Simulation summary

* hydroxylated m-ZrO2(-111) at a bridging OH coverage of 4.5 nm⁻², surface Zr atom (bonded to 6 O, and to C of the adsorbate; 1.6 Å below the adsorbate-free surface's top heavy atom) beside intact adsorbed pyrrole, coverage 0.75 per nm²: PBEsol ΔSCF on r²SCAN+rVV10 geometries (remark: its lab check passed, but had no case like this; its calibration, in a metal, may not carry over; less sure for a transition metal in a compound) core-level Zr 3d5/2 binding energy (from the vacuum level of the adsorbate-free surface, calibrated to one measured line) 185.58 eV